hexagonal Cs2 Pt1 (space group P6$_{3}$/mmc, No. 194) by r²SCAN => ∂E$_{g}$/∂p 70.7 meV/GPa, theoretical bandgap volume deformation potential α$_{V}$ -1.11 eV, theoretical hydrostatic deformation potential of the lowest direct gap (dE/d ln V) -1.20 eV, inverse volume compressibility 15.7 GPa
triclinic Ga1 In1 S3 Te1 Zn1 (space group P1, No. 1) by r²SCAN+rVV10 => ∂E$_{g}$/∂p 62.1 meV/GPa, theoretical bandgap volume deformation potential α$_{V}$ -2.68 eV, theoretical hydrostatic deformation potential of the lowest direct gap (dE/d ln V) -2.68 eV, inverse volume compressibility 43.1 GPa
stillwellite-type PbBPO$_{5}$ by r²SCAN => ∂E$_{g}$/∂p 59.5 meV/GPa, theoretical bandgap volume deformation potential α$_{V}$ -6.02 eV, inverse volume compressibility 101 GPa
trigonal As1 Mg1 O6 V1 (space group P$\bar{3}$1c, No. 163) by r²SCAN => ∂E$_{g}$/∂p -1.9 meV/GPa, theoretical bandgap volume deformation potential α$_{V}$ 0.26 eV, theoretical hydrostatic deformation potential of the lowest direct gap (dE/d ln V) 1.17 eV, inverse volume compressibility 135 GPa